First-principles data

With PBEsol on HSE06 geometries, we obtain for Re on the Zn site in wurtzite ZnO (charge +3, spin 1, about C3v symmetry, nucleus: Zn with 4 O at 1.95 to 2.09 Å, 3.46 Å from the atom with the most spin, mean of 3 alike) a ⁶⁷Zn electric quadrupole coupling e²qQ/h of 16.6 MHz and a Voronoi atomic spin population ρ of 0.011 electrons.